Computed values

We ran r²SCAN on Li3TaO4 [P2/c] and found that its ρ is 5.92 g/cm³, its E_hull (compound itself excluded from the hull) is -25 meV per atom and its cohesive energy of the solid is 5.70 eV per atom.
When Lu2HgS4 [P-1] is calculated with r²SCAN+rVV10, the ρ is 6.57 g/cm³, the E_hull (compound itself excluded from the hull) is 38 meV per atom and the cohesive energy of the solid is 4.88 eV per atom.
When BaAgSF [Cmme] is calculated with r²SCAN, the ρ is 5.51 g/cm³, the E_hull (compound itself excluded from the hull) is -35 meV per atom and the cohesive energy of the solid is 4.45 eV per atom.
When Y2MgOs [Fm-3m] is calculated with r²SCAN+rVV10, the ρ is 7.44 g/cm³, the E_hull (compound itself excluded from the hull) is 72 meV per atom, the cohesive energy of the solid is 4.90 eV per atom and the total DOS at the Fermi energy is 0.58 per eV per atom.
When K2CdSiO4 [P21] is calculated with r²SCAN, the ρ is 3.76 g/cm³, the E_hull (compound itself excluded from the hull) is -4 meV per atom and the cohesive energy of the solid is 4.57 eV per atom.
Experimentally, Ca3V2O8 (R3c) has a density of 3.177 g/cm³ (X-ray density). We ran r²SCAN on Ca3V2O8 [C2/c] and found that its ρ is 3.48 g/cm³, its E_hull (compound itself excluded from the hull) is -11 meV per atom and its cohesive energy of the solid is 6.02 eV per atom.
Experimentally, BiRhTe (pyrite type) has a density of 10.61 g/cm³ (298 K, X-ray density). When BiRhTe [P21/c] is calculated with r²SCAN+rVV10, the ρ is 10.06 g/cm³, the E_hull (compound itself excluded from the hull) is 15 meV per atom, the cohesive energy of the solid is 4.05 eV per atom and the total DOS at the Fermi energy is 0.22 per eV per atom.
Measurements on Mg3BN3 (P63/mmc) find a density of 2.39 g/cm³ (hexagonal, Mg3BN3(I), low-pressure phase). We ran r²SCAN on hexagonal Mg3BN3 and found that its ρ is 2.41 g/cm³, its E_hull (compound itself excluded from the hull) is 16 meV per atom and its cohesive energy of the solid is 4.71 eV per atom.